[DFT (r2SCAN)] In3Pd4Y (P4/mmm, tetragonal): ε″ (interband, 3 eV) = 9.0, ε″ (interband, 5 eV) = 6.0